{"formula": "gaseous AsH2(NiPr2)", "case": "name: (diisopropylamino)arsine", "xc": "ωB97M-V//ωB97X-D3(BJ)", "remark": "the ion is at best metastable", "N 2p character of the excess-electron orbital in the relaxed anion [%]": 56, "As 4p character of the excess-electron orbital in the relaxed anion [%]": 26, "H 1s character of the excess-electron orbital in the relaxed anion [%]": 7, "C 2p character of the excess-electron orbital in the relaxed anion [%]": 4, "RMS radius of the excess-electron orbital in the relaxed anion [Å]": 2.2}